Simulation summary

r²SCAN+rVV10 predicts that the band of the symmetric N-H stretch of weakly hydrogen-bonded NH2 bonded to Si (2 modes per cell) at the reacting site after the step N-H* + Si(nPr)Cl3 → N-Si(nPr)Cl2* + HCl on β-Si3N4(0001) surface terminated with 6.0 NH2 and 6.0 NH per nm² (1.5 nm² supercell) (remark: the product may have lower forms) has an average bond length for the stretching mode of 1.011 Å, a k∥ (Cartesian, interatomic, along the bond) of 41.9 eV/Å² and a hydrogen-bond length from H to Cl or N of 2.50 Å.

binary-encounter-Bethe (BEB) theory on Hartree-Fock orbitals with an ωB97M-V threshold predicts that gaseous B(NH3) (name: ammineboron) (remark: not checked against measurements) has a total electron impact ionisation cross-section at 8 eV of 0.706 Å², a total electron impact ionisation cross-section at 10 eV of 1.46 Å², a total electron impact ionisation cross-section at 12 eV of 2.23 Å², a total electron impact ionisation cross-section at 15 eV of 3.12 Å², a total electron impact ionisation cross-section at 20 eV of 4.10 Å² and a total electron impact ionisation cross-section at 30 eV of 5.53 Å².

r²SCAN+rVV10 predicts that a dangling O bond (O bonded to only one Al) near the amorphous Al2O3/single-layer MoS2 interface (at a depth of 0.3 Å in amorphous Al2O3 from interface 2) (remark: one site in one model; a nearby site is lower; a lower state of another sort isn't counted; includes a wider rearrangement of the stack; not converged with the cell's size; the same calculation in HSE06 missed its lab check) has an Et − EV (+1/-1, ML MoS2) of 1.18 eV.

HSE06-D3(BJ)//r²SCAN+rVV10 predicts that the reaction [C4H7O2]* + MoCl5 → Cl* + [C4H7O2]MoCl4* at a full inhibitor layer of butanoic acid (bound by nPrCOOH + OH* → C4H7O2* + H2O; 4.5 per nm²) on a-Al2O3 with an OH site density of 7.2 sites/nm² (1.11 nm² surface unit cell) (remark: not checked against measurements; in the adsorbed product the ligand only bridges to the surface; one patch of a glass that a learned potential made; the slab has a lower form) has an energy change of reaction from isolated reactants to adsorbed products of -0.78 eV.

ωB97M-V//ωB97X-D3(BJ) predicts that gas-phase fragmentation of the Al(SiH3)2⁻ anion to Al(SiH3)⁻ and neutral SiH3 (remark: not checked against measurements) has a D(0 K) of 2.90 eV.

ωB97M-V/SMD//B3LYP-D4 with no outer waters predicts that the aqueous conversion of [Cr(OH)2(H2O)3] (square pyramidal, quintet) to [Cr(OH)2(H2O)2] (square planar, quintet) (liquid water as the balancing species) (remark: not checked against measurements) has a standard Gibbs energy change (ΔG°, 25 °C) of -6.1 kJ mol⁻¹.

r²SCAN on r²SCAN+rVV10 geometries predicts that a surface Si atom (bonded to 2 Si and 4 Ti, and to Mo of the adsorbate; 0.1 Å below the adsorbate-free surface's top heavy atom; one of 2 alike) beside reacted MoF6 (split into F4Mo (on Si and Ti) and 2 × F (on Ti)) on clean C54-TiSi2(001) (adsorption density 0.64 nm⁻²) (remark: the thin slab distorts; the surface is metastable, as it has a lower form; other products may be lower) has a ground-state partial charge on Si from Bader analysis of -0.44 e and a Bader charge of Si with the core hole (hole charge included) of -1.07 e.

r2SCAN predicts that an In atom (bonded to 5 O; to 4 O without the defect; 2.62 Å from the defect) at an O vacancy (charge 0; the missing O was bonded to 2 In and 1 Zn; nearest metals In at 2.0 Å, Zn at 2.1 Å, In at 2.6 Å, In at 2.7 Å and Ga at 3.4 Å) in amorphous In-Ga-Zn oxide (In:Ga:Zn = 3:1:1) (remark: such values missed their lab check, which had only other elements; a learned potential made the glass; it may ionize in a larger cell) has a nuclear quadrupole interaction constant C_Q(¹¹⁵In) of -208 MHz and an EFG asymmetry parameter η of 0.66.

transition-state theory on r²SCAN+rVV10 gives the reaction O-H* + Ru(EtCp)2 → O-Ru(EtCp)* + EtCpH (Ru(EtCp)2 = bis(ethylcyclopentadienyl)ruthenium) at a full inhibitor layer of aniline (bound by aniline + OH* → C6H6N* + H2O; 4.2 per nm²) on a-HfO2 with an OH site density of 6.7 sites/nm² (1.19 nm² slab cell, gas phase at 10 Pa) (remark: not checked against measurements; from a constrained structure, not a true saddle; one patch of a glass that a learned potential made; the final products' energy is unknown; with estimated vibrations) a log10 of the site-normalized net reaction rate in s⁻¹ at 150 °C, with competing channels neglected of -57.7, a log10 of the site-normalized net reaction rate in s⁻¹ at 250 °C, with competing channels neglected of -47.1 and a log10 of the site-normalized net reaction rate in s⁻¹ at 350 °C, with competing channels neglected of -39.8.

LAK ΔSCF on r²SCAN geometries predicts that a Ga atom (neighbours O at 1.89, 1.90, 1.95, 1.95 and 2.04 Å; nearest metal In at 3.26 Å) in amorphous In-Ga-Zn-O (In:Ga:Zn = 10:1:1) (no defects, quench #3) (remark: not checked against measurements; a learned potential made the glass) has a XPS chemical shift ΔEb of the Ga 2p level relative to its mean in the defect-free film of 0.03 eV.

ωB97M-V/SMD//B3LYP-D4 predicts that Ge-Ge bond cleavage by HF in the germanium cluster model GeH2(OH)-GeH3 in water (microsolvated by 3 extra waters, 1 mol/L etchant, associative route) (remark: this method missed its lab check; the change with temperature is unreliable; ωB97M-V's barriers for Ge and SiGe are far above those from measured etch rates) has an activation free energy at 80 °C (largest rise from the reactants or any earlier minimum) of 150.0 kJ mol⁻¹ and a log₁₀(k_TST/s⁻¹) per bond (80 °C, [etchant] = 1 M) of -9.3.

harmonic transition-state theory on optB88-vdW//rev-vdW-DF2 predicts that the surface step AlH3(N(CH3)3)* → AlH3* + N(CH3)3* on the Al/Ni-terminated NiAl(110) surface (remark: the same calculation in rev-vdW-DF2 missed its lab check on barriers; only an estimate, as no saddle converged) has a log10 k_fwd (s⁻¹) at 200 °C of 6.3, a log10 k_fwd (s⁻¹) at 300 °C of 7.8, a log10 k_fwd (s⁻¹) at 400 °C of 8.8, a log10 of the reverse rate constant in s⁻¹ at 300 °C, per site at unit coverages of 9.3 and a log10 of the reaction probability per incident gas molecule at 300 °C of 0.0.

PBE0-D3(BJ)//ωB97X-D3(BJ) gives the gas-phase dissociation SiMe3(CH2tBu) → SiMe2(CH2tBu) + CH3 (remark: not checked against measurements) an energy required to break the bond at T = 0 K of 3.71 eV.

r²SCAN ΔSCF on r²SCAN+rVV10 geometries predicts that a C atom (bonded to 2 H, N and C; one of 2 alike) of intact adsorbed SiMe3(NEt2) on clean Ru(0001) (adsorption density 0.99 nm⁻²) (remark: not checked against measurements) has a core-level C 1s binding-energy shift (relative to C bonded to 2 H, N and C in gaseous SiMe3(NEt2), after adding the adsorbate-free surface's work function) of -0.36 eV, an initial-state part of the C 1s shift (relative to C bonded to 2 H, N and C in gaseous SiMe3(NEt2), after adding the adsorbate-free surface's work function) of 2.05 eV and a final-state (screening) part of the C 1s shift (relative to C bonded to 2 H, N and C in gaseous SiMe3(NEt2), after adding the adsorbate-free surface's work function) of -2.41 eV.

HSE06 predicts that a nearest-neighbor Hf_{In}–V_{Ga} pair in InGaZnO4 (P2/m, no. 10) (Ga and Zn ordered in rows, charge -1, spin 1/2, on the In site with 6 O at a mean 2.19 Å, about C1 symmetry, nucleus: Zn with 4 O at 1.95 to 2.00 Å, 1.96 Å from the atom with the most spin, the higher in isotropic coupling's size of 2 such) (remark: the sign means little, as η is near 1) has a ⁶⁷Zn quadrupolar coupling constant CQ of 10.1 MHz and an EFG asymmetry parameter η of 1.

HSE06 gives a Re_{Zr} center in ZrO2 (P42/nmc, no. 137) a zero-phonon line (ZPL) for electron capture at q = +2 of 2.91 eV, a dFC (electron capture, initial charge state +2) of 0.96 eV, a mean phonon energy ħω for electron capture at q = +2 of 88 meV, a classical ΔEb for nonradiative electron capture at charge +2 of 0.98 eV, a peak emission energy Eem for electron capture at charge +2 (if radiative) of 1.94 eV and a spectral width of the emission at T = 300 K (e⁻ capture, initial q = +2) of 0.71 eV.

rev-vdW-DF2 gives CH2CH adsorbed on Co(0001) (remark: this method missed its lab check) a formation energy referenced to gas-phase CH4 and H2 of 1.78 eV.

PBE0-D3(BJ) gives the gas-phase reaction AlCl2(Me-amd) → AlCl(Me-amd) + Cl (Me-amd: N,N'-dimethylacetamidinato) (remark: not checked against measurements; a structure keeps a stray imaginary mode) a bond dissociation energy at 298 K (as an enthalpy) of 507.5 kJ mol⁻¹ and an entropy change of the reaction at 298 K and 1 bar of 135 J/(mol K).

ωB97M-V//ωB97X-D3(BJ) predicts that the gas-phase dissociation SF3Cl⁺ (in loosely held pieces) → SF2Cl + F⁺ (remark: not checked against measurements) has a D(0 K) of 10.86 eV.

DD-RSH-CAM predicts that an As_{O} center in hexagonal GeO2 has a distance between As and its nearest neighbor O in the +1 charge state of 1.78 Å, an As dopant offset from the lattice site at q = +1 of 1.01 Å, a distance between As and its nearest neighbor Ge in the 0 charge state of 2.30 Å, an As dopant offset from the lattice site at q = 0 of 0.85 Å, a distance between As and its nearest neighbor Ge in the -1 charge state of 2.26 Å and an As dopant offset from the lattice site at q = -1 of 0.89 Å.

r²SCAN+rVV10 on r²SCAN geometries predicts that one impact of a neutral 25 eV H atom on clean Cu(111) (incident along the normal, on a line that passes 0.71 Å from Cu at the top and 1.90 Å from Cu at the top, slab at 0 K, at the moment of the greatest force on the projectile) (remark: not checked against measurements; one trajectory, not a mean; leaves out the loss to the electrons, which may be larger) has a relative potential energy (reference: substrate at rest, projectile far from the surface) of 10.03 eV.

transition-state theory on PBE0-D3(BJ) predicts that the gas-phase reaction Hf(OtBu)4 → Hf(OH)(OtBu)3 + Me2C=CH2 (remark: not checked against measurements) has a log10 k_uni (s⁻¹) in the high-pressure limit at 200 °C of -15.2, a log10 k_uni (s⁻¹) in the high-pressure limit at 300 °C of -10.4 and a log10 k_uni (s⁻¹) in the high-pressure limit at 400 °C of -6.9.

r2SCAN gives SrTiO3 (Pm-3m, no. 221) (cubic perovskite structure, in tension along [100], other stresses relaxed) (remark: in r2SCAN the structure is unstable, or nearly so, even before it's strained) a lateral strain normal to both the tensile axis and [010] at 1% elongation of -0.2 %, a lateral strain normal to both the tensile axis and [010] at 2.5% elongation of -0.6 %, a lateral strain normal to both the tensile axis and [010] at 5% elongation of -1.1 %, a lateral strain normal to both the tensile axis and [010] at 7.5% elongation of -1.5 %, a lateral strain normal to both the tensile axis and [010] at 10% elongation of -1.9 % and a lateral strain normal to both the tensile axis and [010] at 12.5% elongation of -2.3 %.

HSE06 (partly with r²SCAN force constants) + T-matrix and Boltzmann transport gives an In_{Si} center in zincblende GeSi (ordered approximant, net defect charge -1 e, 1×10²⁶ defects/m³, e-ph scattering omitted) (remark: the same calculation in r2SCAN missed its lab check on dopants that give free carriers; the real, disordered material conducts heat much less well) a lattice contribution to the thermal conductivity at 200 K of 69.8 W/m·K, a lattice contribution to the thermal conductivity at 400 K of 40.6 W/m·K and a lattice contribution to the thermal conductivity at 600 K of 30.4 W/m·K.